Relaxed structures from a DFT study of N on O's site near the interface of amorphous SiO2 on amorphous InGaZnO4

They can include metastable forms and reference structures, such as a clean host or a free molecule. Learned potentials proposed many of the starting structures, and made any amorphous part.

A periodic cell (Ga40In40NO299Si70Zn40, net moment 1 μB), relaxed in HSE06:
490
Lattice="11 11 0 -11 11 0 0 0 26.3236" pbc="T T T"
O -6.238 10.322 0.01
O 4.762 10.321 0.007
Si -1.69 10.081 0.09
Si 9.309 10.084 0.089
O -3.38 9.968 0.178
O 7.619 9.968 0.172
O -1.249 11.553 0.401
O 9.747 11.556 0.404
O -4.287 12.9 0.406
O 6.71 12.9 0.402
O 1.556 7.494 0.525
O 1.557 18.495 0.522
Zn 0.433 5.808 0.593
Zn -2.158 13.156 0.583
Zn 8.839 13.159 0.59
O -6.353 14.765 0.557
O 4.644 14.763 0.555
Zn 0.435 16.808 0.589
O 2.173 2.505 0.724
Ga -4.727 11.161 0.718
Ga 6.272 11.16 0.715
O 2.167 13.502 0.721
O -8.859 10.457 0.815
O 2.142 10.454 0.815
In -5.607 5.801 0.914
In 5.396 5.802 0.919
O -1.473 6.053 0.997
O -1.471 17.055 0.989
O -4.352 7.456 1.116
O 6.65 7.458 1.112
O -1.005 9.048 1.165
O -1.003 20.052 1.162
In -2.384 7.607 1.876
Ga 0.931 8.722 1.919
In -2.379 18.609 1.869
Ga 0.934 19.725 1.918
Zn 2.997 3.877 1.982
Zn 2.998 14.876 1.975
O -1.947 3.226 2.182
O 1.049 4.734 2.192
In -9.092 12.01 2.2
In 1.907 12.008 2.197
O -1.948 14.222 2.176
O 1.049 15.733 2.188
O -4.956 10.782 2.478
O 6.046 10.782 2.476
O 4.319 5.408 2.677
Zn -6.388 9.39 2.737
Zn 4.615 9.389 2.74
O 4.323 16.408 2.674
O -8.282 8.469 2.846
O 2.721 8.467 2.848
Ga -0.31 3.609 2.868
Ga -0.311 14.608 2.862
O -0.025 7.489 3.093
O -10.25 10.259 3.122
O 0.747 10.255 3.12
O -0.025 18.489 3.088
O -5.01 13.834 3.194
O 5.994 13.838 3.193
O 0.442 2.006 3.311
O 0.438 13.004 3.307
O -7.492 10.942 3.356
O 3.509 10.939 3.354
O -7.876 13.537 3.448
O 3.122 13.533 3.435
Zn -3.145 13.495 3.463
Zn 7.859 13.502 3.475
O 8.166 8.56 3.645
O -2.836 8.555 3.654
Zn 3.662 6.993 3.757
Zn 7.417 10.31 3.849
Ga -5.452 15.505 3.801
Ga 5.554 15.51 3.798
Zn 3.662 17.994 3.754
O -3.984 5.613 3.929
Zn 0.804 5.907 3.901
Zn -3.594 10.303 3.856
O -3.988 16.606 3.918
Zn 0.803 16.907 3.898
In -5.966 12.201 4.024
In 5.035 12.202 4.016
Ga -8.764 9.854 4.167
Ga 2.235 9.854 4.163
O -2.453 11.844 4.24
O 8.557 11.848 4.244
O -5.863 8.215 4.269
O 5.141 8.213 4.276
O -0.639 4.527 4.502
O -0.643 15.527 4.493
In -0.369 11.622 4.649
In -0.36 0.622 4.654
Zn 6.845 7.398 4.842
In -1.047 8.172 4.778
In -1.049 19.165 4.775
O 2.416 6.138 4.944
Zn -4.162 7.4 4.858
O 2.418 17.135 4.937
Ga -8.44 13.203 5.181
Ga 2.553 13.203 5.166
O -4.841 10.887 5.271
O 6.17 10.893 5.266
In -2.584 4.953 5.381
O -9.261 11.56 5.406
O 1.73 11.562 5.394
In -2.59 15.947 5.373
O -6.239 15.579 5.464
O 4.762 15.575 5.459
O -3.706 14.172 5.596
O 7.305 14.177 5.593
O -8.366 9.014 5.715
O 2.618 9.016 5.715
O -0.461 9.848 5.721
O -0.453 20.841 5.713
O -2.407 6.964 5.829
O -2.418 17.96 5.812
O -6.744 12.881 5.915
O 4.244 12.869 5.898
Zn -5.955 9.315 5.981
Zn 5.076 9.318 5.981
O 0.187 7.026 6.114
O 0.186 18.014 6.106
O -0.889 1.869 6.307
O 1.871 3.56 6.266
Zn -0.126 3.663 6.335
Ga 3.151 4.981 6.294
O -0.899 12.878 6.293
O 1.867 14.56 6.251
Zn -0.126 14.67 6.327
Ga 3.15 15.978 6.289
In -3.075 12.263 6.359
In 7.934 12.263 6.359
Ga 1.889 7.53 6.525
Ga 1.888 18.531 6.525
Ga 5.656 14.542 6.749
Ga -5.352 14.527 6.75
O -4.771 7.954 6.952
O 6.24 7.961 6.976
In 2.008 10.494 7.25
O -1.544 4.798 7.29
In -8.989 10.49 7.264
O -1.555 15.793 7.279
O -2.823 10.525 7.449
O 2.986 6.38 7.456
Ga -0.986 6.637 7.517
O 8.182 10.525 7.457
O 2.986 17.376 7.451
Ga -0.973 17.622 7.521
Zn -0.958 9.84 7.606
O -6.754 10.16 7.573
O 4.251 10.158 7.556
Ga 4.509 11.98 7.635
O -4.864 12.846 7.62
O 6.133 12.852 7.597
Zn -0.95 20.832 7.592
O -4.404 4.926 7.684
Ga -6.487 11.979 7.663
O -4.408 15.912 7.687
Ga -3.475 8.862 7.869
Ga 7.542 8.859 7.896
O -7.003 14.899 7.906
O 3.995 14.891 7.893
O 1.596 8.63 8.195
O -8.247 12.268 8.198
O 2.753 12.264 8.192
O -1.771 19.129 8.25
O 1.583 19.623 8.181
Zn -0.635 1.663 8.338
O -1.788 8.137 8.261
Zn -0.628 12.671 8.309
Zn -5.291 6.646 8.406
Zn 5.717 6.629 8.398
O -10.68 10.99 8.445
O 0.326 10.999 8.433
O 8.488 13.239 8.446
Ga 2.397 3.03 8.461
O -2.508 13.228 8.454
Ga 2.393 14.028 8.458
Ga -3.031 4.041 8.608
Ga -3.026 15.033 8.601
O 0.563 3.266 8.745
O 0.56 14.264 8.728
O 0.363 6.181 8.801
O 0.365 17.152 8.795
In 2.302 6.974 9.409
Ga -4.174 12.48 9.428
Ga 6.816 12.498 9.397
In 2.292 17.964 9.406
O -6.653 7.649 9.498
O 4.364 7.638 9.5
O -4.17 9.127 9.571
O 6.861 9.123 9.604
Ga -0.214 4.689 9.664
In -6.26 9.625 9.729
In 4.77 9.616 9.695
O -5.953 11.714 9.69
O 5.041 11.713 9.657
Ga -0.21 15.669 9.686
Zn -6.162 15.093 9.829
Zn 4.826 15.093 9.822
O -2.047 4.903 9.931
O -4.364 14.307 9.933
O 6.622 14.317 9.925
O -2.048 15.901 9.927
Zn 0.941 9.635 9.967
Zn 0.911 20.643 9.987
O 3.116 14.028 10.248
O -7.875 14.033 10.256
O -4.686 6.173 10.433
O -4.698 17.136 10.433
O 3.496 5.569 10.579
O 3.522 16.561 10.559
O -8.156 10.137 10.742
O 2.886 10.096 10.734
O -0.729 10.282 10.772
O 10.3 10.363 10.847
O 7.662 11.73 10.835
In -2.67 9.625 10.874
In 8.347 9.697 10.917
O -3.289 11.724 10.868
In 3.175 12.11 10.935
In -7.857 12.131 10.99
O 1.401 8.007 11.117
O 1.389 18.999 11.085
Ga -3.064 5.836 11.227
Ga -3.052 16.857 11.218
O 0.539 4.975 11.33
Ga -6.211 6.748 11.322
Ga 4.791 6.738 11.32
O 0.569 15.968 11.327
O -1.238 2.517 11.446
O -1.192 13.542 11.415
Zn 2.377 4.289 11.536
Zn 2.432 15.284 11.566
O -2.01 7.27 11.687
Ga -0.464 11.869 11.686
O -2.009 18.287 11.678
Ga -0.418 0.906 11.85
In -3.217 13.715 11.799
In 7.732 13.655 11.825
O 1.274 12.405 11.867
O 1.28 1.602 11.985
O -6.247 8.514 12.049
O 4.761 8.481 12.075
O -5.238 13.503 12.348
O 5.704 13.491 12.326
In 0.141 6.903 12.35
In 0.156 17.903 12.356
Zn -0.426 3.838 12.623
O -3.416 4.632 12.575
O -3.406 15.665 12.579
In -8.303 8.938 12.732
In 2.709 8.929 12.722
Zn -0.23 14.79 12.674
O -3.431 9.46 12.79
O 7.577 9.481 12.827
O 3.626 12.076 13.019
O -7.378 12.158 13.048
O 4.566 5.72 13.079
O 4.585 16.768 13.077
O -1.066 11.066 13.326
O 2.197 6.885 13.409
O 9.929 11.048 13.414
O 2.204 17.925 13.403
O 2.456 4.19 13.468
Zn -2.476 7.901 13.549
Ga -5.25 9.196 13.533
Ga 5.759 9.202 13.536
Si -5.864 12.548 13.527
Si 5.115 12.535 13.523
O 2.459 15.243 13.457
Zn -2.475 18.904 13.544
O -5.071 11.129 13.646
Zn -3.1 11.222 13.593
O -0.723 16.491 13.644
O -0.749 5.505 13.657
O -0.564 8.422 13.678
O 5.937 11.133 13.669
O -0.579 19.395 13.694
O -9.627 10.165 13.755
O 1.37 10.225 13.812
Zn 7.912 11.201 13.772
Si 3.123 5.638 13.908
In -5.043 15.233 13.879
In 5.926 15.239 13.883
Si 3.119 16.662 13.893
In 1.917 2.055 13.991
In 1.797 12.519 13.98
O -2.788 13.09 13.997
O 8.238 13.098 14.006
Si -0.196 9.921 14.126
N -0.091 13.551 14.137
Si -0.156 20.886 14.146
O -0.13 2.69 14.155
O -4.328 7.795 14.43
O 6.661 7.797 14.449
O -6.917 9.226 14.517
O 4.066 9.241 14.513
O -5.871 13.548 14.766
O 5.142 13.535 14.759
Si -1.525 2.548 14.976
Si -1.588 13.519 15.008
Si -1.234 5.452 15.197
Si -1.215 16.457 15.174
O -2.331 6.654 15.405
O -2.328 17.64 15.38
O -1.902 4.027 15.536
O -4.623 5.313 15.506
O 3.43 5.652 15.495
O -1.871 15.024 15.527
O -4.624 16.308 15.508
O 3.446 16.686 15.484
Si -3.982 6.739 15.627
Si -3.971 17.729 15.626
O -0.69 10.087 15.668
O -0.639 21.029 15.705
O 2.183 12.877 15.913
O -8.877 12.985 15.958
O 0.038 5.685 16.146
Si -6.945 9.684 16.085
Si 4.076 9.659 16.096
O 0.039 16.691 16.142
O -1.278 1.547 16.215
O -5.64 10.609 16.289
O 5.379 10.591 16.291
O -1.406 12.56 16.289
O -8.262 10.491 16.527
O 7.894 10.777 16.473
O 2.761 10.43 16.6
O -3.136 10.708 16.557
Si -1.548 11.003 16.688
Si 9.502 11.009 16.653
Si 3.601 5.12 17.019
Si 3.6 16.126 16.997
O 6.718 7.345 17.083
O -4.328 7.383 17.063
O -6.757 8.446 17.09
O 4.295 8.397 17.055
Si -8.53 11.984 17.137
O -6.619 14.73 17.062
O 4.384 14.736 17.051
Si 2.498 11.95 17.157
Si -4.522 11.182 17.276
Si 6.509 11.191 17.251
O -4.699 12.784 17.407
O 6.309 12.787 17.402
O 2.102 4.974 17.636
Si 0.58 5.511 17.642
O 2.102 15.962 17.616
Si 0.584 16.506 17.636
Si -5.726 7.488 17.877
Si 5.313 7.462 17.881
Si -6.052 13.522 17.94
Si 4.956 13.532 17.932
O 4.485 6.087 17.979
O -7.221 12.41 18.011
O 3.799 12.409 18.022
O 4.466 17.102 17.966
O -1.041 10.732 18.185
O 9.923 10.759 18.181
O -9.738 11.929 18.207
O 1.281 11.936 18.22
O 0.541 6.995 18.295
O 0.545 17.986 18.296
O -0.395 4.532 18.493
O -0.387 15.521 18.485
O 6.467 10.534 18.729
O -4.599 10.556 18.763
Si -0.076 0.7 19.044
Si -0.06 11.694 19.049
O -0.915 2.059 19.293
O -5.27 8.077 19.325
O 5.757 8.072 19.322
O -0.91 13.049 19.288
O -5.667 14.088 19.415
O 5.342 14.105 19.404
O 2.584 8.103 19.597
O 2.574 19.091 19.62
Si 1.141 7.378 19.728
Si 1.128 18.371 19.735
Si -0.655 3.569 19.762
Si -0.646 14.559 19.756
Si -5.164 9.595 19.916
Si 5.867 9.599 19.892
O 4.336 9.945 20.31
O -6.686 9.939 20.358
O 3.115 4.003 20.464
O 0.16 8.392 20.512
O -10.71 11.019 20.451
O 0.295 11.023 20.464
O 3.12 15.02 20.453
O 0.141 19.389 20.508
O 1.34 6.026 20.573
O 1.314 17.019 20.584
O 0.649 3.517 20.701
O -1.891 4.098 20.687
O 0.659 14.503 20.694
Si -6.303 14.838 20.674
Si 4.701 14.848 20.665
O -1.881 15.094 20.679
O 5.264 5.345 20.87
Si -7.694 8.801 20.883
Si 3.326 8.815 20.853
O 5.271 16.352 20.875
Si 1.767 4.576 21.108
Si 1.767 15.572 21.105
O 6.713 9.776 21.247
Si 0.615 9.717 21.337
O -4.293 9.764 21.256
Si 0.595 20.715 21.333
O 4.046 7.647 21.728
O -8.843 9.553 21.732
O 2.185 9.569 21.711
O -6.969 7.635 21.755
O -6.031 13.993 22.021
O 4.968 13.994 22.01
Si -5.991 6.393 22.079
Si 5.008 6.396 22.067
Si -2.184 3.958 22.27
Si -2.177 14.962 22.262
O -4.536 6.959 22.439
O 6.468 6.953 22.424
O -3.456 14.027 22.526
O 7.54 14.017 22.529
O 1.905 4.731 22.702
O -0.168 9.809 22.725
O 1.912 15.721 22.699
O -0.193 20.827 22.714
O -2.103 8.03 22.834
Si -4.244 10.358 22.776
Si 6.742 10.359 22.773
O -2.113 19.04 22.832
O -4.915 11.825 22.879
O 6.064 11.823 22.876
O -0.852 3.426 23.009
O -2.474 5.405 22.991
Si -4.883 13.423 22.994
Si 6.107 13.42 22.99
O -0.847 14.428 23.004
O -2.463 16.411 22.98
O -2.661 10.595 23.074
O 8.32 10.603 23.09
Si -3.148 6.873 23.213
Si -3.149 17.874 23.206
O 4.359 5.565 23.325
O 4.367 16.551 23.334
Si -1.568 9.464 23.401
Si 9.418 9.472 23.402
O -4.895 9.363 23.843
O 6.089 9.354 23.831
Si 2.913 5.066 23.899
Si 2.915 16.061 23.9
O -5.213 13.886 24.514
O 5.777 13.884 24.51
Si -0.442 3.459 24.578
Si -0.441 14.458 24.574
O 2.365 6.349 24.737
O 2.366 17.35 24.731
O 0.727 2.378 24.836
O 2.963 3.701 24.786
O -3.411 6.914 24.821
O 0.724 13.373 24.831
O 2.959 14.699 24.79
O -3.417 17.909 24.813
O -1.322 9.41 24.986
O -1.322 20.413 24.985
O -8.172 9.092 25.077
O 2.827 9.089 25.078
O -8.029 11.93 25.106
O 2.969 11.927 25.104
O -0.119 4.95 25.171
O -0.117 15.948 25.169
O -1.871 3.193 25.332
O -1.872 14.192 25.325
Si 2.24 2.375 25.429
Si 2.236 13.371 25.427
In -2.305 5.276 25.647
In -4.809 8.45 25.628
In 6.188 8.449 25.623
In -2.304 16.276 25.642
Si 2.752 7.584 25.714
Si 2.753 18.584 25.709
Si -7.841 10.489 25.881
Si 3.158 10.487 25.881
Si -5.051 14.218 26.086
Si 5.944 14.216 26.082
O -6.694 7.287 26.185
O 4.305 7.287 26.189
O -4.132 4.556 26.309
O -4.127 15.556 26.314

A periodic cell (Ga40In40NO299Si70Zn40, charge -1), relaxed in HSE06:
490
Lattice="11 11 0 -11 11 0 0 0 26.3236" pbc="T T T"
O -4.115 4.543 0
O -6.23 10.321 0.003
O -4.114 15.561 0.025
Si -1.687 10.081 0.101
Si 9.31 10.057 0.08
O -3.375 9.966 0.186
O 7.62 9.959 0.157
O 9.763 11.531 0.365
O -1.247 11.561 0.376
O -4.276 12.902 0.405
O 6.727 12.88 0.387
O 1.552 7.497 0.525
O 4.657 14.742 0.546
O 1.544 18.486 0.513
Zn 0.439 5.806 0.603
Zn 8.85 13.13 0.566
Zn -2.154 13.164 0.597
O -6.351 14.766 0.552
Zn 0.427 16.793 0.626
O 2.183 2.518 0.708
Ga 6.273 11.147 0.718
Ga -4.718 11.165 0.714
O 2.161 13.504 0.738
O -8.858 10.475 0.789
O 2.158 10.474 0.819
In -5.605 5.785 0.918
In 5.387 5.807 0.918
O -1.467 6.05 0.996
O -1.479 17.042 1.005
O -4.349 7.441 1.108
O 6.668 7.445 1.084
O -0.997 9.062 1.18
O -1.015 20.032 1.166
In -2.372 7.608 1.873
Ga 0.927 8.701 1.947
In -2.382 18.588 1.901
Ga 0.914 19.694 1.929
Zn 2.983 3.888 1.996
Zn 2.966 14.868 1.999
O -1.955 3.186 2.164
O 1.039 4.721 2.189
In -9.09 12.01 2.177
In 1.901 11.998 2.221
O -1.945 14.18 2.217
O 1.03 15.713 2.22
O -4.948 10.8 2.469
O 6.042 10.751 2.471
O 4.278 16.37 2.647
O 4.327 5.402 2.673
Zn -6.377 9.394 2.709
Zn 4.608 9.373 2.749
Ga -0.315 3.581 2.844
O -8.314 8.459 2.825
O 2.723 8.457 2.833
Ga -0.313 14.571 2.908
O -0.047 7.476 3.092
O 0.752 10.239 3.144
O -0.045 18.457 3.089
O 0.739 21.242 3.111
O -4.995 13.834 3.199
O 5.971 13.783 3.167
O 0.435 1.976 3.284
O -7.497 10.939 3.306
O 3.504 10.929 3.363
O 0.443 12.971 3.368
O -7.881 13.533 3.444
Zn -3.137 13.467 3.531
O 3.112 13.518 3.46
Zn 7.843 13.454 3.454
O -2.841 8.58 3.623
O 8.174 8.542 3.673
Zn 3.642 17.975 3.701
O -4.026 5.558 3.837
Zn 3.659 6.989 3.763
Ga -5.438 15.507 3.797
Ga 5.516 15.456 3.762
Zn 0.752 5.892 3.947
Zn -3.612 10.309 3.885
Zn 7.388 10.278 3.864
O -3.977 16.611 3.942
In -5.976 12.202 4.005
In 5.018 12.181 4.047
Zn 0.771 16.883 3.959
Ga -8.758 9.857 4.141
O -5.871 8.173 4.169
Ga 2.242 9.84 4.183
O 8.557 11.804 4.231
O 5.154 8.191 4.267
O -2.443 11.817 4.316
O -0.657 4.466 4.48
O -0.646 15.494 4.527
In -0.359 0.594 4.639
In -0.356 11.579 4.729
Zn -4.187 7.372 4.764
In -1.079 8.175 4.783
In -1.031 19.16 4.787
O 2.421 6.091 4.911
Zn 6.85 7.395 4.895
O 2.43 17.136 4.943
O -4.922 10.841 5.235
Ga -8.437 13.198 5.181
Ga 2.531 13.185 5.191
In -2.617 4.904 5.298
O 6.144 10.865 5.273
O -9.244 11.545 5.387
O 4.741 15.528 5.431
In -2.587 15.93 5.39
O 1.749 11.525 5.453
O 7.292 14.123 5.545
O -6.226 15.567 5.458
O -3.677 14.14 5.604
O -2.466 6.904 5.692
O -8.269 9.018 5.671
O 2.692 8.962 5.681
O -0.362 20.813 5.717
O -0.428 9.792 5.784
O -2.372 17.942 5.833
Zn -6.027 9.316 5.921
O -6.736 12.887 5.906
O 4.228 12.874 5.937
O 0.164 6.919 6.019
Zn 5.008 9.286 5.995
O 0.243 17.983 6.08
O 1.855 14.57 6.235
O -0.881 1.818 6.302
O 1.861 3.545 6.262
Zn -0.147 3.624 6.326
Ga 3.156 4.958 6.282
Ga 3.151 15.949 6.284
In 7.932 12.229 6.351
In -2.998 12.261 6.445
O -0.855 12.833 6.377
Zn -0.127 14.629 6.403
Ga 1.864 7.494 6.468
Ga 1.965 18.522 6.466
Ga -5.342 14.509 6.743
Ga 5.627 14.476 6.715
O -4.864 7.951 6.857
O 6.267 7.965 6.962
O -1.601 4.743 7.226
In -8.979 10.487 7.249
In 1.966 10.446 7.319
O -1.549 15.777 7.285
O 2.968 6.349 7.43
O -2.827 10.463 7.436
O 8.24 10.476 7.398
O 3.191 17.424 7.405
Ga -1.001 6.561 7.457
Ga -0.949 17.602 7.488
O -4.487 4.878 7.644
O 4.21 10.149 7.577
O -6.769 10.185 7.584
O -4.847 12.828 7.621
O 6.13 12.819 7.577
Zn -0.9 20.776 7.59
Zn -0.954 9.682 7.723
Ga -6.496 12.004 7.655
Ga 4.487 11.962 7.68
O -4.396 15.909 7.656
Ga -3.564 8.816 7.833
Ga 7.574 8.843 7.906
O -6.992 14.865 7.896
O 3.961 14.901 7.927
O 1.517 8.554 8.028
Zn -5.715 6.641 8.075
O -1.915 8.006 8.099
O 1.584 19.592 8.067
O -8.265 12.283 8.176
O -1.739 19.097 8.25
Zn -0.648 1.626 8.336
O 2.727 12.267 8.274
Zn 5.715 6.615 8.373
O 8.473 13.203 8.424
Ga 2.369 3.042 8.453
Ga -3.075 4.019 8.542
O 0.257 10.928 8.508
O -10.664 10.957 8.475
Zn -0.601 12.638 8.475
O -2.492 13.248 8.491
Ga 2.398 14.047 8.547
Ga -3.026 15.055 8.611
O 0.519 3.247 8.712
O 0.564 14.286 8.75
O 0.404 17.114 8.745
O 0.313 6.16 8.757
In 2.302 7.066 9.35
O 4.4 7.64 9.443
Ga -4.186 12.497 9.444
Ga 6.813 12.492 9.392
In 2.212 18.051 9.391
O -6.712 7.709 9.485
O -4.241 9.143 9.532
Ga -0.273 4.669 9.626
O 6.915 9.165 9.613
O 5.052 11.728 9.633
In 4.823 9.606 9.733
In -6.28 9.682 9.715
O -5.975 11.776 9.714
Ga -0.22 15.678 9.716
Zn -6.199 15.103 9.829
Zn 4.881 15.201 9.836
O -2.123 4.897 9.869
O -4.372 14.329 9.933
O 6.638 14.283 9.936
O -2.049 15.994 9.895
Zn 0.894 20.815 10.076
O 3.044 3.097 10.254
Zn 0.817 9.998 10.309
O 3.115 14.091 10.34
O -4.959 5.904 10.427
O -4.67 17.156 10.408
O 3.523 5.588 10.538
O -0.824 9.086 10.616
O 3.336 16.703 10.59
O 3.054 10.048 10.785
O -8.165 10.218 10.757
O -3.232 11.725 10.836
In 3.07 12.08 10.831
In -2.726 9.602 10.862
O 10.262 10.47 10.917
O 7.614 11.741 10.877
In 8.336 9.736 10.998
O 1.009 11.843 11.047
In -7.852 12.217 11.017
O 1.535 7.973 11.067
O 1.342 19.132 11.073
Ga -3.285 5.679 11.151
Ga -3.045 16.917 11.21
O 0.44 5.091 11.266
Ga 4.811 6.715 11.31
Ga -6.315 6.825 11.264
O 0.548 16.119 11.339
O -1.114 13.752 11.367
O -1.27 2.594 11.491
Zn 2.283 4.456 11.507
Zn 2.381 15.393 11.578
O -2.406 7.16 11.656
In -0.276 7.245 11.748
O -2.055 18.404 11.681
In -3.139 13.741 11.76
Ga -0.445 1.008 11.942
In 7.694 13.628 11.858
O 1.281 1.624 12.014
O -6.285 8.556 12.046
O 4.834 8.428 12.083
Ga -0.191 12.36 12.262
In 0.121 18.059 12.337
O -5.139 13.513 12.377
O 5.648 13.591 12.428
Zn -0.495 4.008 12.629
O -3.495 4.579 12.599
O -3.308 15.7 12.572
In 2.709 8.817 12.699
In -8.302 9.06 12.735
Zn -0.333 15.027 12.715
O -3.5 9.433 12.788
O 7.521 9.59 12.933
O 3.338 12.31 12.937
O 4.675 5.643 13.046
O -1.083 10.89 13.008
O -7.342 12.226 13.06
O 4.533 16.846 13.098
O 2.496 4.203 13.427
O 2.388 6.888 13.419
Zn -2.591 7.804 13.532
O -0.702 8.311 13.532
Ga -5.255 9.216 13.539
O 9.874 11.124 13.479
Zn -3.067 11.215 13.477
Si -5.819 12.579 13.546
Si 4.874 12.585 13.456
O 2.415 15.409 13.522
O 2.185 18.062 13.453
O -0.841 5.625 13.586
Ga 5.734 9.177 13.551
O 1.327 10.017 13.649
O 5.732 11.224 13.614
Zn -2.5 18.971 13.576
O -5.043 11.157 13.669
O -0.707 16.668 13.672
O -0.632 19.48 13.72
O -9.659 10.225 13.754
N 0.163 13.457 13.825
Si 3.224 5.628 13.88
Si -0.225 9.796 13.921
Zn 7.766 11.28 13.876
O -2.558 13.043 13.873
In -4.946 15.239 13.882
In 5.826 15.267 13.86
In 1.926 2.167 13.983
Si 3.118 16.838 13.953
O -0.163 2.734 14.106
O 8.164 13.136 14.087
Si -0.184 20.969 14.168
O 6.726 7.731 14.432
In 2.235 13.473 14.417
O -4.425 7.761 14.455
O -6.911 9.289 14.531
O 4.119 9.24 14.55
O 4.598 13.618 14.683
Si -1.274 13.466 14.807
O -5.809 13.575 14.787
Si -1.531 2.605 14.976
Si -1.238 5.519 15.127
Si -1.155 16.479 15.209
O -2.383 6.665 15.421
O -1.638 14.952 15.376
O -1.883 4.084 15.525
O -4.669 5.274 15.508
O 3.541 5.6 15.468
O -0.781 10.015 15.453
O 3.435 16.746 15.544
O -2.285 17.6 15.549
Si -4.021 6.709 15.633
O -4.535 16.258 15.555
Si -3.935 17.702 15.663
O -0.592 21.083 15.746
O -8.863 13.024 15.956
O 0.024 5.748 16.107
Si -6.901 9.733 16.103
Si 4.101 9.77 16.085
O -1.126 12.52 16.103
O -1.245 1.614 16.224
O 0.127 16.698 16.15
O -5.572 10.621 16.318
O 5.442 10.656 16.269
O 2.003 13.178 16.367
O -8.216 10.539 16.547
O 2.826 10.673 16.473
O 7.927 10.843 16.455
Si -1.44 11.001 16.539
O -3.054 10.842 16.559
Si 9.536 11.079 16.659
Si 3.614 5.144 17.009
O 6.643 7.409 17.049
O -4.329 7.345 17.083
O -6.73 8.477 17.095
O 4.245 8.569 17.14
Si -8.509 12.034 17.14
O -6.571 14.783 17.135
O 4.422 14.79 17.09
Si 3.624 16.179 17.06
Si -4.45 11.233 17.283
Si 6.549 11.253 17.251
Si 2.543 12.04 17.329
O -4.67 12.825 17.43
O 6.363 12.861 17.37
O 2.095 4.983 17.57
Si 0.58 5.548 17.59
O 2.137 15.996 17.682
Si 0.614 16.525 17.663
Si -5.707 7.528 17.901
Si 5.26 7.553 17.873
O 4.423 6.186 17.959
O -0.871 10.71 18.016
O -7.205 12.456 18.024
Si -6.018 13.55 17.976
Si 5.034 13.598 17.97
O 4.471 17.153 18.032
O 3.914 12.445 18.106
O 9.922 10.812 18.194
O -9.721 11.96 18.211
O 0.583 7.02 18.275
O 0.556 18.005 18.321
O -0.39 4.579 18.469
O 1.475 11.765 18.503
O -0.371 15.532 18.481
O 6.494 10.603 18.73
O -4.529 10.592 18.771
Si -0.06 0.741 19.05
Si -0.022 11.624 19.045
O -0.825 13.022 19.19
O -0.899 2.102 19.288
O -5.234 8.124 19.336
O 5.763 8.131 19.312
O 5.444 14.181 19.426
O -5.615 14.084 19.459
O 2.607 8.177 19.572
O 2.599 19.119 19.634
Si -0.652 3.619 19.738
Si 1.202 7.383 19.703
Si -0.606 14.521 19.719
Si 1.16 18.385 19.754
Si -5.126 9.644 19.92
Si 5.886 9.653 19.886
O -6.656 9.98 20.349
O 4.361 10.014 20.314
O 3.155 15.006 20.436
O 3.121 3.897 20.477
O 1.488 6.024 20.506
O 0.077 10.941 20.497
O -10.711 11.043 20.455
O 0.175 19.4 20.533
O 0.199 8.322 20.552
O -1.854 15.009 20.647
O 1.36 17.02 20.582
O 0.638 3.567 20.692
O -1.89 4.134 20.671
O 0.694 14.493 20.667
Si -6.292 14.836 20.693
Si 4.738 14.883 20.68
O 5.187 5.379 20.849
Si 3.335 8.887 20.836
Si -7.669 8.85 20.886
O 5.262 16.399 20.89
Si 1.805 4.569 21.089
Si 1.8 15.562 21.089
O 6.742 9.811 21.236
O -4.27 9.799 21.269
Si 0.612 20.744 21.34
Si 0.587 9.683 21.352
O 4.046 7.715 21.72
O -8.819 9.612 21.724
O 2.178 9.656 21.662
O -6.955 7.688 21.775
Si 4.988 6.442 22.048
O 4.997 14.018 22.015
Si -5.994 6.433 22.1
O -5.989 14.029 22.055
Si -2.145 14.951 22.236
Si -2.171 3.968 22.255
O 6.47 6.962 22.377
O -4.535 6.985 22.455
O -3.415 14.016 22.534
O 7.569 14.003 22.509
O 1.921 4.756 22.682
O 1.942 15.702 22.684
O -0.18 20.837 22.721
O -2.101 8.024 22.84
O -0.129 9.74 22.777
Si -4.211 10.373 22.795
Si 6.761 10.368 22.772
O -2.113 19.048 22.802
O -4.885 11.839 22.91
O 6.076 11.829 22.881
O -2.445 16.425 22.881
O -0.837 3.444 22.994
O -2.485 5.402 22.984
Si -4.846 13.437 23.015
Si 6.134 13.427 22.989
O -0.82 14.449 23.006
O -2.622 10.595 23.084
O 8.336 10.609 23.103
Si -3.146 6.872 23.223
Si -3.143 17.868 23.155
O 4.356 5.618 23.319
O 4.367 16.577 23.345
Si -1.553 9.444 23.424
Si 9.427 9.466 23.399
O 6.105 9.347 23.812
Si 2.918 5.091 23.891
O -4.863 9.374 23.856
Si 2.916 16.071 23.902
O -5.178 13.917 24.524
O 5.81 13.899 24.503
Si -0.428 3.465 24.565
Si -0.436 14.472 24.582
O 2.357 6.365 24.733
O 2.354 17.366 24.709
O 0.749 2.389 24.811
O 2.978 3.72 24.767
O -3.406 6.903 24.829
O 0.729 13.389 24.844
O 2.958 14.718 24.805
O -3.416 17.88 24.764
O -1.329 9.38 25.009
O -1.323 20.368 24.981
O -8.165 9.093 25.074
O 2.821 9.103 25.08
O -8.006 11.943 25.089
O 2.975 11.945 25.106
O -0.114 4.953 25.168
O -0.117 15.963 25.178
O -1.855 3.183 25.317
O -1.869 14.203 25.328
Si 2.26 2.389 25.414
Si 2.24 13.385 25.443
In -4.806 8.446 25.637
In 6.199 8.442 25.606
In -2.305 16.288 25.649
In -2.297 5.265 25.655
Si 2.747 7.596 25.715
Si 2.746 18.585 25.708
Si -7.832 10.498 25.869
Si 3.164 10.501 25.882
Si -5.037 14.227 26.102
Si 5.963 14.205 26.083
O -6.703 7.276 26.187
O 4.304 7.295 26.182
O 4.772 10.325 26.304
